First-principles data

Calculations on Al₂Ru₇ (P-3m1) (on the lattice of Fe7Al2) with OFR2 yield a density of states N(E) averaged over approximately E_F ± 0.2 eV of 0.703 states/eV per atom, a spin polarization near E_F of -16.12 % and a maximum local spin moment of 0.771 μB. With DFT-LDA, we obtain for Cd₃Se₂Te (Imm2) a theoretical band gap of 0.32 eV. Calculations on GeYZn₂ (P4/mmm) with PET-OMAD-S (machine-learned potential) (remark: without LO-TO splitting) yield a highest-frequency Γ mode without LO–TO splitting of 227 1/cm. With DFT-LDA, we obtain for Cd₂Mg₄S₃Te₃ (P1) a theoretical lowest direct bandgap of 1.526 eV. With HSE, we obtain for Cl₂CsHfI₄Rb (Cm) (remark: doubtful) an average electron effective mass of 1.48 m_e. Calculations on CuRh₂Zr (P4/mmm) with HSE12s yield a lowest zone-centre optic mode frequency (negative when imaginary) of 140.0 1/cm. With GGA-PBEsol, we obtain for P₄Pd₂Sr (I4/mmm) a B_0 of 105 GPa. With TM, we obtain for AgNbO₄Rb₂ (I-42m) an average electron effective mass of 0.57 m_e. With mBEEF, we obtain for CHf₂Zr₂ (P-3m1) a density of states N(E) averaged over approximately E_F ± 0.2 eV of 0.625 states/eV per atom. With r²SCAN, we obtain for Na₂S₃SeTa₂ (P3m1) a ρ of 6.626 g/cm³, an average nearest-neighbor distance of 2.590 Å, a length of lattice vector a of 3.426 Å, a cell parameter along the c axis of 14.38 Å and an average distance from the Na site to its 6 nearest neighbors of 2.826 Å. Calculations on S₃Se₃SnW₂ (Cm) with r²SCAN+D3(BJ) (remark: without LO-TO splitting) yield a highest-frequency Γ mode without LO–TO splitting of 382 1/cm. Calculations on HfIN (P4/nmm) with r²SCAN+D3(BJ) yield a ρ of 8.126 g/cm³, an average nearest-neighbor distance of 2.516 Å, a length of lattice vector a of 3.762 Å, a cell parameter along the c axis of 9.224 Å and an average distance from the Hf site to its 4 nearest neighbors of 2.111 Å.